Simulation summary

Compound; Symmetry; Method; Density [g/cm³]; Energy above competing phases [meV/atom]; Cohesive energy [eV/atom]; States at Fermi level [per eV per atom]
PdGeAs; P213; DFT (r2SCAN); 7.62; 134; 3.80; 0.64